Simulation summary

At the DFT code (r2SCAN) level, WSe2, doped with 10^20.51 cm⁻³ Ta, grown at 1100 °C with anion share 0.7 shows a log₁₀ of the hole density in cm⁻³ of 20.51, an acceptor ionization energy of 0.0911 eV, a log₁₀ of the solubility C_sol in cm⁻³ of 21.02 and a supersaturation of the dopant of -0.341 eV.
At the VASP (PBEsol with hybrid band edges) level, CuI:Li (N_Li = 10^16.5 cm⁻³, T_growth = 350 °C, anion share = 1) shows a log₁₀ of the hole density in cm⁻³ of 19.48, an acceptor ionization energy of 0.150 eV, a log₁₀(compensating charge density/cm⁻³) of 17.88, a log₁₀ of the solubility C_sol in cm⁻³ of 21.44 and a supersaturation of the dopant of -0.611 eV.
At the DFT code (r2SCAN) level, SnSe:Na (N_Na = 10^19.7 cm⁻³, T_growth = 700 °C, anion share = 1) shows a log₁₀ of the hole density in cm⁻³ of 20.42, a log₁₀(compensating charge density/cm⁻³) of 15.86, a log₁₀ of the solubility C_sol in cm⁻³ of 20.67 and a supersaturation of the dopant of -0.288 eV.
At the DFT code (r2SCAN) level, magnesium-doped GaAs containing 30 mol% AlAs, with a dopant concentration of 10^18 cm⁻³, grown at 800 °C and anion share 0.5 shows a log₁₀ of the hole density in cm⁻³ of 17.89 and a supersaturation of the dopant of -0.473 eV.
According to VASP (PBEsol), ZnTe grown in a hydrogen ambient (10^−1 bar, 1000 °C, anion share 0.2) with Sb at a doping level of 10^20.15 cm⁻³ and given a post-growth anneal at 450 °C has a log₁₀ of the hole density in cm⁻³ of 20.15, a log₁₀ of the solubility C_sol in cm⁻³ of 19.87 and a supersaturation of the dopant of 0.158 eV.
According to our DFT code (r2SCAN), GaSe:N (N_N = 10^15.3 cm⁻³, T_growth = 600 °C, anion share = 0) has a log₁₀ of the hole density in cm⁻³ of 14.86, an acceptor ionization energy of 0.236 eV, a log₁₀(compensating charge density/cm⁻³) of 14.24, a log₁₀ of the solubility C_sol in cm⁻³ of 12.97 and a supersaturation of the dopant of 0.409 eV.
According to our DFT code (r2SCAN), MoS2, doped with 10^20.5 cm⁻³ Ti, grown at 1100 °C with anion share 0.3 has a log₁₀ of the hole density in cm⁻³ of 19.30, a log₁₀(compensating charge density/cm⁻³) of 19.73 and a supersaturation of the dopant of 0.707 eV.
According to VASP (PBEsol with hybrid band edges), the 4H polytype of SiC containing 10^18.8 Al dopant atoms/cm³ after growth at 2200 °C in a 10^−1 bar hydrogen ambient with anion share 0.9 (remark: hydrogen from H2 or its compound with the anion, whichever gives it the lower chemical potential) has a log₁₀ of the hole density in cm⁻³ of 16.46, a log₁₀(compensating charge density/cm⁻³) of 15.48, a log₁₀ of the solubility C_sol in cm⁻³ of 20.34 and a supersaturation of the dopant of -1.25 eV.
According to VASP (PBEsol with hybrid band edges), GaAs:Be (N_Be = 10^20.6 cm⁻³, T_growth = 1000 °C, anion share = 0.67) has a log₁₀ of the hole density in cm⁻³ of 20.34, an acceptor ionization energy of 0.0202 eV, a log₁₀ of the solubility C_sol in cm⁻³ of 20.71 and a supersaturation of the dopant of -0.0237 eV.
According to our DFT code (r2SCAN), SnO doped to 10^19.6 cm⁻³ with lithium and grown at 700 °C in 10^0 bar of hydrogen with the anion chemical potential a fraction 1 of the way from the anion-poor to the anion-rich limit (remark: hydrogen from H2 or its compound with the anion, whichever gives it the lower chemical potential) has a log₁₀ of the hole density in cm⁻³ of 19.62, a log₁₀(compensating charge density/cm⁻³) of 12.24 and a supersaturation of the dopant of -0.204 eV.
At the VASP (PBEsol) level, ZnTe:Li (N_Li = 10^16.9 cm⁻³, T_growth = 650 °C, anion share = 1) shows a log₁₀ of the hole density in cm⁻³ of 18.63, an acceptor ionization energy of 0.0447 eV, a log₁₀(compensating charge density/cm⁻³) of 12.66 and a supersaturation of the dopant of -0.869 eV.
At the DFT code (r2SCAN) level, WS2, doped with 10^20.4 cm⁻³ Nb, grown at 1000 °C with anion share 0.85 shows a log₁₀ of the hole density in cm⁻³ of 20.40 and a supersaturation of the dopant of -0.289 eV.
According to VASP (PBEsol with hybrid band edges), InSe:Cd (N_Cd = 10^17.2 cm⁻³, T_growth = 650 °C, anion share = 0.7) has a log₁₀ of the hole density in cm⁻³ of 0.7691 and a log₁₀ of the solubility C_sol in cm⁻³ of 18.61.
At the DFT code (r2SCAN) level, BAs, doped with 10^19.75 cm⁻³ Ge, grown at 800 °C with anion share 1 shows a log₁₀ of the hole density in cm⁻³ of 19.75, a log₁₀(compensating charge density/cm⁻³) of 17.09 and a supersaturation of the dopant of 0.626 eV.
At the HSE06 defect energies in mass action level, the 4H polytype of SiC containing 10^19.6 Al dopant atoms/cm³ after growth at 1950 °C in a 10^−1 bar hydrogen ambient with anion share 0.5 (remark: hydrogen from H2 or its compound with the anion, whichever gives it the lower chemical potential) shows a log₁₀ of the hole density in cm⁻³ of 18.42 and a supersaturation of the dopant of -0.265 eV.
At the VASP (PBEsol with hybrid band edges) level, BP:Be (N_Be = 10^19.2 cm⁻³, T_growth = 1100 °C, anion share = 0.5) shows a log₁₀ of the hole density in cm⁻³ of 19.10, an acceptor ionization energy of 0.0792 eV and a supersaturation of the dopant of 0.172 eV.
According to our DFT code (r2SCAN), Si:Ga (N_Ga = 10^20 cm⁻³, T_growth = 1200 °C) has a log₁₀ of the hole density in cm⁻³ of 20.00, an acceptor ionization energy of 0.0398 eV and a supersaturation of the dopant of -0.274 eV.
At the VASP (PBEsol) level, germanium containing 10^19.92 B atoms/cm³ and 10^20 Sn atoms/cm³ as grown in a 10^−6 bar hydrogen ambient at 900 °C shows a log₁₀ of the hole density in cm⁻³ of 19.92, an acceptor ionization energy of 0.00685 eV and a supersaturation of the dopant of 0.0733 eV.
At the VASP (PBEsol with hybrid band edges) level, GaSb:Cd (N_Cd = 10^18.93 cm⁻³, T_growth = 520 °C, anion share = 0.5) shows a log₁₀ of the hole density in cm⁻³ of 18.93, a log₁₀(compensating charge density/cm⁻³) of 14.51 and a supersaturation of the dopant of -0.186 eV.
According to VASP (PBEsol), CuInS2:Cd ([Cd] = 10^18.5 cm⁻³, growth temperature 500 °C, anion share 1, Cu share 1) has a log₁₀ of the hole density in cm⁻³ of 20.21, a log₁₀(compensating charge density/cm⁻³) of 16.12 and a supersaturation of the dopant of -0.219 eV.
At the DFT code (r2SCAN) level, GaSb:Be (N_Be = 10^17.8 cm⁻³, T_growth = 700 °C, anion share = 1) shows a log₁₀ of the hole density in cm⁻³ of 17.93 and a supersaturation of the dopant of -1.04 eV.
According to HSE (33% exact exchange) defect energies with PBEsol corrections in mass action, GaAs:Zn (N_Zn = 10^18.7 cm⁻³, T_growth = 800 °C, anion share = 0.3) has a log₁₀ of the hole density in cm⁻³ of 18.70.
At the VASP (PBEsol) level, 400 °C-annealed GaAs with an AlAs content of 25% and beryllium doping of 10^18.8 cm⁻³ (growth conditions: 400 °C, anion share 0.55, 10^−1 bar hydrogen) shows a log₁₀ of the hole density in cm⁻³ of 18.80 and a supersaturation of the dopant of -0.321 eV.
At the VASP (PBEsol with hybrid band edges) level, silicon containing 10^18.7 Ga atoms/cm³ and 10^20 Sn atoms/cm³ as grown in a 10^0 bar hydrogen ambient at 750 °C shows a log₁₀ of the hole density in cm⁻³ of 18.57 and a log₁₀(compensating charge density/cm⁻³) of 13.2.
According to our DFT code (r2SCAN), Ge with 50% Si, doped with 10^19.8 cm⁻³ Ga, grown at 820 °C has a log₁₀ of the hole density in cm⁻³ of 19.80 and a supersaturation of the dopant of -0.399 eV.
According to VASP (PBEsol), niobium-doped WS2 containing 25 mol% MoS2, with a dopant concentration of 10^17.5 cm⁻³, grown at 1025 °C and anion share 1 has a log₁₀ of the hole density in cm⁻³ of 17.19, an acceptor ionization energy of 0.107 eV and a supersaturation of the dopant of -1.46 eV.
According to VASP (PBEsol with hybrid band edges), GaSb grown in a hydrogen ambient (10^−0.5 bar, 700 °C, anion share 0.65) with Zn at a doping level of 10^20.28 cm⁻³ and given a post-growth anneal at 550 °C has a log₁₀ of the hole density in cm⁻³ of 20.28, a log₁₀(compensating charge density/cm⁻³) of 17.71, a log₁₀ of the solubility C_sol in cm⁻³ of 20.38 and a supersaturation of the dopant of -0.0665 eV.
According to our DFT code (r2SCAN), Al-doped SiGe (5% Ge, [Al] = 10^19.23 cm⁻³) grown at 900 °C has a log₁₀ of the hole density in cm⁻³ of 19.23 and a log₁₀ of the solubility C_sol in cm⁻³ of 19.45.
At the VASP (PBEsol with hybrid band edges) level, Ge:Ga (N_Ga = 10^20.12 cm⁻³, T_growth = 825 °C) shows a log₁₀ of the hole density in cm⁻³ of 20.12, an acceptor ionization energy of 0.00817 eV, a log₁₀(compensating charge density/cm⁻³) of 13.43 and a supersaturation of the dopant of -0.334 eV.